Calculated properties

## gas-phase dissociative ionization e⁻ + BMe3(OMe2) → BMe2(OMe2) + CH3⁺ + 2 e⁻
r2SCAN-D4//ωB97X-D3(BJ) results
remark: not checked against measurements
thermodynamic energy threshold E_thr at 0 K: 13.98 eV